{"compound": "Al3Ag2Ba2", "space_group": "No. 12", "method": "r²SCAN", "resistivity times mean free path along worst axis [×10⁻¹⁶ Ω m²]": 74.9}
{"compound": "Ni7Ca3C2", "space_group": "No. 166", "method": "r²SCAN", "resistivity times mean free path along worst axis [×10⁻¹⁶ Ω m²]": 36.0}
{"compound": "Ga3Ni12Mn", "space_group": "No. 123", "method": "r²SCAN", "resistivity times mean free path along worst axis [×10⁻¹⁶ Ω m²]": 19.1, "spin polarisation of current [%]": 32}
{"compound": "Ga4NiCa", "space_group": "No. 63", "method": "r²SCAN", "resistivity times mean free path along worst axis [×10⁻¹⁶ Ω m²]": 21.2}
{"compound": "Pb5Rh4", "space_group": "No. 69", "method": "r²SCAN", "resistivity times mean free path along worst axis [×10⁻¹⁶ Ω m²]": 35.2}
{"compound": "RuCoCe2", "space_group": "No. 59", "method": "r²SCAN", "resistivity times mean free path along worst axis [×10⁻¹⁶ Ω m²]": 22.1}
{"compound": "ZnAu4", "space_group": "No. 87", "method": "r²SCAN", "resistivity times mean free path along worst axis [×10⁻¹⁶ Ω m²]": 9.25}
{"compound": "Sr12As5N2", "space_group": "No. 12", "method": "r²SCAN+rVV10", "resistivity times mean free path along worst axis [×10⁻¹⁶ Ω m²]": 154, "spin polarisation of current [%]": -2}
{"compound": "Ga2RhY6", "space_group": "No. 189", "method": "r²SCAN", "resistivity times mean free path along worst axis [×10⁻¹⁶ Ω m²]": 72.2}
{"compound": "Ga4PdSr", "space_group": "No. 51", "method": "r²SCAN", "resistivity times mean free path along worst axis [×10⁻¹⁶ Ω m²]": 21.5}
{"compound": "ZrGeAs", "space_group": "No. 62", "method": "r²SCAN", "resistivity times mean free path along worst axis [×10⁻¹⁶ Ω m²]": 44.3}
{"compound": "Bi2PdTi6", "space_group": "No. 189", "method": "r²SCAN", "resistivity times mean free path along worst axis [×10⁻¹⁶ Ω m²]": 94.2}